First-principles data

The vacancy-mediated Si self-diffusion jump in IrSi in #62 (hop length 3.27 Å, hop vector (0, -1, 0) in units of the lattice vectors a, b, c) was studied in LAK + a wind-force scattering model (remark: the same calculation in r2SCAN missed its lab check; the crystal distorts easily, so it may depend on the cell; may depend on the cell's size; its sign is often wrong in transition metals; the jump passes through an intermediate minimum), where its wind effective charge–resistivity product K for current along the hop direction (negative if the atom is pushed with the electrons) equals 487 μΩ·cm. Within RPBE + a wind-force scattering model, the jump of one solute Ti atom into a neighboring Rh vacancy in Rh in Fm-3m (2.69 Å jump with fractional vector 0, 0.5, 0.5) (remark: the same calculation in r2SCAN missed its lab check; its sign is often wrong in transition metals) is found to have a wind effective charge–resistivity product K for current along the hop direction (negative if the atom is pushed with the electrons) of 79 μΩ·cm. Within PBEsol + a wind-force scattering model, the vacancy-mediated Al self-diffusion jump in Al3Zr4 in #191 (hop length 2.72 Å, hop vector (0.5, 0.5, 0) in units of the lattice vectors a, b, c) (remark: the same calculation in r2SCAN missed its lab check; its sign is often wrong in transition metals) is found to have a wind effective charge–resistivity product K for current along the hop direction (negative if the atom is pushed with the electrons) of 24 μΩ·cm. The vacancy-mediated Al self-diffusion jump in AlLi in #227 (hop length 2.75 Å, hop vector (-0.25, 0.25, 0.25) in units of the lattice vectors a, b, c) was studied in LAK + a wind-force scattering model (remark: the same calculation in r2SCAN missed its lab check; may be far off, as the crystal has few carriers), where its wind effective charge–resistivity product K for current along the hop direction (negative if the atom is pushed with the electrons) equals -350 μΩ·cm. The hop of a single In impurity into an adjacent Ag vacancy in Ag in #225 (hop length 2.9 Å, hop vector (0, 0.5, 0.5) in units of the lattice vectors a, b, c) was studied in LAK + a wind-force scattering model (remark: the same calculation in r2SCAN missed its lab check), where its wind effective charge–resistivity product K for current along the hop direction (negative if the atom is pushed with the electrons) equals -328 μΩ·cm. Within PBEsol + a wind-force scattering model, the jump of one solute Re atom into a neighboring Al vacancy in Al in Fm-3m (2.83 Å jump with fractional vector 0, 0.5, 0.5) (remark: the same calculation in r2SCAN missed its lab check; may depend on the cell's size) is found to have a wind effective charge–resistivity product K for current along the hop direction (negative if the atom is pushed with the electrons) of -1514 μΩ·cm. The vacancy-mediated W self-diffusion jump in W in #229 (hop length 2.74 Å, hop vector (0.5, 0.5, 0.5) in units of the lattice vectors a, b, c) was studied in r²SCAN + a wind-force scattering model (remark: this method missed its lab check; the calculated sign isn't robust; its sign is often wrong in transition metals), where its wind effective charge–resistivity product K for current along the hop direction (negative if the atom is pushed with the electrons) equals 23 μΩ·cm. The vacancy-mediated Y self-diffusion jump in YSi in #63 (hop length 3.54 Å, hop vector (0, 0.28, -0.5) in units of the lattice vectors a, b, c) was studied in RPBE + a wind-force scattering model (remark: the same calculation in r2SCAN missed its lab check; its sign is often wrong in transition metals), where its wind effective charge–resistivity product K for current along the hop direction (negative if the atom is pushed with the electrons) equals -109 μΩ·cm. Within RPBE + a wind-force scattering model, the vacancy-mediated Al self-diffusion jump in Al2Au in #225 (hop length 3.01 Å, hop vector (0, 0, 0.5) in units of the lattice vectors a, b, c) (remark: the same calculation in r2SCAN missed its lab check) is found to have a wind effective charge–resistivity product K for current along the hop direction (negative if the atom is pushed with the electrons) of -73 μΩ·cm. The jump of one solute Ge atom into a neighboring Au vacancy in Au in Fm-3m (2.92 Å jump with fractional vector 0, 0.5, 0.5) was studied in RPBE + a wind-force scattering model (remark: the same calculation in r2SCAN missed its lab check), where its wind effective charge–resistivity product K for current along the hop direction (negative if the atom is pushed with the electrons) equals -404 μΩ·cm. The hop of a single Rh impurity into an adjacent Ru vacancy in Ru in #194 (hop length 2.64 Å, hop vector (0.33, 0.67, 0.5) in units of the lattice vectors a, b, c) was studied in r²SCAN + a wind-force scattering model (remark: this method missed its lab check; its sign is often wrong in transition metals), where its wind effective charge–resistivity product K for current along the hop direction (negative if the atom is pushed with the electrons) equals 53 μΩ·cm, its wind-force parameter K = Z*w ρ for c-axis current (negative when the electron wind pushes the atom along the electron flow) equals 64 μΩ·cm and its wind-force coefficient K, product of the wind effective valence and the resistivity, with current normal to the c axis (negative = pushed with the electron flow) equals 31 μΩ·cm. Within LAK + a wind-force scattering model, the jump of one host Ni atom into a neighboring Ni vacancy in Ni2Si in Pnma (2.54 Å jump with fractional vector -0.29, -0.5, 0.15, from the 4c Ni site whose nearest neighbor is Si at 2.32 Å to the 4c Ni site whose nearest neighbor is Si at 2.29 Å) (remark: the same calculation in r2SCAN missed its lab check; its sign is often wrong in transition metals) is found to have a wind effective charge–resistivity product K for current along the hop direction (negative if the atom is pushed with the electrons) of -140 μΩ·cm. The vacancy-mediated Zr self-diffusion jump in AlZr in #63 (hop length 3.36 Å, hop vector (0.5, -0.18, 0.5) in units of the lattice vectors a, b, c) was studied in LAK + a wind-force scattering model (remark: the same calculation in r2SCAN missed its lab check; its sign is often wrong in transition metals), where its wind effective charge–resistivity product K for current along the hop direction (negative if the atom is pushed with the electrons) equals 118 μΩ·cm. Within r²SCAN + a wind-force scattering model, the vacancy-mediated Mo self-diffusion jump in Mo3Si in #223 (hop length 2.99 Å, hop vector (0.5, 0.25, -0.25) in units of the lattice vectors a, b, c) (remark: this method missed its lab check; its sign is often wrong in transition metals) is found to have a wind effective charge–resistivity product K for current along the hop direction (negative if the atom is pushed with the electrons) of -78 μΩ·cm. Within LAK + a wind-force scattering model, the hop of a single Hf impurity into an adjacent Ta vacancy in Ta in #229 (hop length 2.86 Å, hop vector (0.5, 0.5, 0.5) in units of the lattice vectors a, b, c) (remark: the same calculation in r2SCAN missed its lab check; its sign is often wrong in transition metals) is found to have a wind effective charge–resistivity product K for current along the hop direction (negative if the atom is pushed with the electrons) of 35 μΩ·cm. The vacancy-mediated Al self-diffusion jump in ZrAl3 in #139 (tI16 Al3Zr-type cell, Al on 4d to an equivalent Al position, separation 2.83 Å, jump vector (-0.5, -0.5, 0) in units of the lattice vectors) was studied in r²SCAN + a wind-force scattering model (remark: this method missed its lab check; its sign is often wrong in transition metals), where its wind effective charge–resistivity product K for current along the hop direction (negative if the atom is pushed with the electrons) equals -49 μΩ·cm. The jump of one host Si atom into a neighboring Si vacancy in Mo5Si3 in I4/mcm (3.79 Å jump with fractional vector -0.17, -0.33, 0.25, from the 8h Si site to the 4a Si site) was studied in r²SCAN + a wind-force scattering model (remark: this method missed its lab check; its sign is often wrong in transition metals), where its wind effective charge–resistivity product K for current along the hop direction (negative if the atom is pushed with the electrons) equals 117 μΩ·cm. Within RPBE + a wind-force scattering model, the jump of one solute Al atom into a neighboring Cu vacancy in Cu in Fm-3m (2.53 Å jump with fractional vector 0, 0.5, 0.5) (remark: the same calculation in r2SCAN missed its lab check) is found to have a wind effective charge–resistivity product K for current along the hop direction (negative if the atom is pushed with the electrons) of -125 μΩ·cm. The jump of one host Si atom into a neighboring Si vacancy in PtSi in Pnma (3.41 Å jump with fractional vector -0.5, 0, 0.33) was studied in r²SCAN + a wind-force scattering model (remark: this method missed its lab check; the crystal distorts easily, so it may depend on the cell; its sign is often wrong in transition metals), where its wind effective charge–resistivity product K for current along the hop direction (negative if the atom is pushed with the electrons) equals -38 μΩ·cm. Within r²SCAN + a wind-force scattering model, the jump of one host Hf atom into a neighboring Hf vacancy in Hf2Si in I4/mcm (2.91 Å jump with fractional vector -0.31, 0.31, 0) (remark: this method missed its lab check; its sign is often wrong in transition metals) is found to have a wind effective charge–resistivity product K for current along the hop direction (negative if the atom is pushed with the electrons) of 326 μΩ·cm. The vacancy-mediated Pd self-diffusion jump in PdSi in #62 (hop length 2.88 Å, hop vector (-0.5, 0, 0.12) in units of the lattice vectors a, b, c) was studied in RPBE + a wind-force scattering model (remark: the same calculation in r2SCAN missed its lab check; its sign is often wrong in transition metals), where its wind effective charge–resistivity product K for current along the hop direction (negative if the atom is pushed with the electrons) equals -170 μΩ·cm. Within r²SCAN + a wind-force scattering model, the hop of a single Ge impurity into an adjacent Ir vacancy in Ir in #225 (hop length 2.72 Å, hop vector (0, 0.5, 0.5) in units of the lattice vectors a, b, c) (remark: this method missed its lab check; its sign is often wrong in transition metals) is found to have a wind effective charge–resistivity product K for current along the hop direction (negative if the atom is pushed with the electrons) of 42 μΩ·cm. Within r²SCAN + a wind-force scattering model, the vacancy-mediated Mo self-diffusion jump in Mo3Al8 in #12 (Mo(2a) → Mo(2a) jump, distance 3.63 Å, fractional displacement (0, -1, 0), cell angle β = 101°) (remark: this method missed its lab check; may be far off, as the crystal has few carriers; rough, as the atom's moment jumps along the path; not relaxed in its magnetic state; another atom leaves its site on the way; its sign is often wrong in transition metals) is found to have a wind effective charge–resistivity product K for current along the hop direction (negative if the atom is pushed with the electrons) of 1720 μΩ·cm. Within RPBE + a wind-force scattering model, the vacancy-mediated W self-diffusion jump in W5Si3 in #140 (2.73 Å hop between equivalent W 16k sites, jump vector (-0.2, 0.2, 0) in fractional coordinates) (remark: the same calculation in r2SCAN missed its lab check; the calculated sign isn't robust; its sign is often wrong in transition metals) is found to have a wind effective charge–resistivity product K for current along the hop direction (negative if the atom is pushed with the electrons) of -96 μΩ·cm.